DFT results

compound; system; method; remark; result
methylated amorphous SiO2 with 2.8 Si-CH3/nm² and 1.4 OH/nm² (model of SiOCH); "reaction C-H* + RuO4 → C-(RuO4·H)* at a full inhibitor layer of bis(dimethylamino)dimethylsilane (bound by SiMe2(NMe2)2 + H* → SiC4H12N* + C2H7N; 0.7 per nm²), lateral cell area: 1.45 nm²"; r²SCAN+rVV10; "not checked against measurements; one patch of a glass that a learned potential made; the slab may have a lower form"; "transition-state energy (relative to the separated reactants) 0.84 eV; activation barrier (from the adsorbed state) 1.40 eV; shift of the transition-state energy by the inhibitor (inhibited less uninhibited surface, each at its best site) 0.06 eV; reaction energy (from the separated reactants to the adsorbed products) -0.88 eV"
a free-standing (111) film of 5 cation layers cut from cubic P-43m HfO2; at -3% biaxial strain, bare, held to its symmetry; r²SCAN+rVV10; "not checked against measurements; keeps its phase only while its symmetry is held"; "surface energy (mean of both faces, relative to the equally strained crystal) 1.20 J/m²; energy relative to the bulk monoclinic (P21/c) phase without strain 514.1 meV per cation; energy above the lowest structure found for this film 5 meV per cation; vacuum level at the polarization's positive face minus that at its negative face -0.58 eV"